DFT results

- calcium fluorobromide in F-43m, #216: r²SCAN+D3(BJ)-ATM ε_∞ (isotropic average) 2.796, long-wavelength index of refraction (isotropic average) 1.672, linear birefringence (e-ray index minus o-ray index) 0.000
- RuRh2Zn in I-4m2, #119: DFT (LDA) volume per atom 13.1 A^3/atom
- In5Ga2P7 in R3m, #160: DFT-PBEsol lowest q = 0 optical phonon frequency ν_opt (minus sign if imaginary) 31.99 cm⁻¹, mean phonon thermal conductivity κ_ph at a temperature of 300 K 26.37 W/(m K), phonon thermal conductivity perpendicular to the c-axis at 300 K 28.69 W/(m K), c-axis lattice thermal conductivity at 300 K 21.73 W/(m K), average κ_L at 300 K (isotopically pure) 26.64 W/(m K)
- lithium tetraselenophosphate in Pmn21, #31, pressurized to 3 GPa: DFT (r2SCAN) lowest q = 0 optical phonon frequency ν_opt (minus sign if imaginary) 36.18 cm⁻¹, ε_∞ (isotropic average) 4.842, long-wavelength index of refraction (isotropic average) 2.200
- In4GaAs2P3 in R3m: PET-OMat-S (machine-learned potential) ΔE_f -0.23 eV atom⁻¹
- NaLiCdO2 in P3m1, #156, (11-20) plane strained biaxially by +3%: DFT-PBEsol (remark: doubtful) ε_∞ (isotropic average) 4.598, long-wavelength index of refraction (isotropic average) 2.144
- ordered Zr0.25Ti0.75AgIn in P-43m, #215: DFT-PBEsol bulk modulus B 101 GPa
- ordered Hf0.25Zr0.75I2 in R3m, #160: DD-PBE0 calculated smallest valence-to-conduction band gap at the same k-point 0.891 eV